r2SCAN with core polarisation run on NV⁻ in diamond at (+1.5, +1.5, 0)% strain, 2.4% ¹³C finished: ¹³C isotropic hyperfine constant a at the C1 site = 138 MHz